Experiment gives O4SiZr (body-centred tetragonal, I41/amd) a band gap of 6.5 eV (approximate experimental value).
Q: What does PBE0@PBE give for O4SiZr (F-43m)?
A: The calculated VBM–CBM gap is 7.2 eV.

Task: estimate the rev-vdW-DF2 result for Cd2Se3TeZn2 (Cm) (ε_biax = -4.5% in the (001) plane).
Answer: calculated VBM–CBM gap 0.0 eV